First-principles data

When beta-scandium is calculated with SCAN (remark: doubtful: it includes the strain energy of another functional's geometry), the structural energy difference ΔE relative to the hcp phase is 91.26 meV per atom. We ran GGA-PBE on bcc iron (Im-3m, cubic) (starting from a body-centered cubic lattice) (remark: doubtful) and found that its structural energy difference ΔE relative to the hcp phase is -87.69 meV per atom. When face-centered cubic hafnium is calculated with r²SCAN (remark: doubtful: it includes the strain energy of another functional's geometry), the structural energy difference ΔE relative to the hcp phase is 84.46 meV per atom. We ran LDA on ω-titanium (remark: doubtful: it includes the strain energy of another functional's geometry) and found that its structural energy difference ΔE relative to the hcp phase is -23.23 meV per atom.